{"formula": "hexagonal Y2MoN2O2", "sg": "P-6m2", "xc": "MACE-MPA-0 (machine-learned potential)", "elastic constant C11 [GPa]": 187.3, "elastic constant C12 [GPa]": 170.1, "elastic constant C13 [GPa]": 6.09, "elastic constant C33 [GPa]": 222.3, "elastic constant C44 [GPa]": -185.0}
{"formula": "orthorhombic CoNbSi2", "sg": "Pmmm", "xc": "PET-OMat-S (machine-learned potential)", "lowest optical phonon at the zone centre (negative if imaginary) [cm⁻¹]": -110.7}
{"formula": "tetragonal ThAu2Al2", "sg": "P4/nmm", "case": "-1.5% biaxial strain in the (110) plane", "xc": "PET-OMat-S (machine-learned potential)", "volume [Å³/atom]": 20.1}
{"formula": "trigonal RhCo", "sg": "P-3m1", "xc": "PET-OMat-S (machine-learned potential)", "formation energy [eV/atom]": 0.04}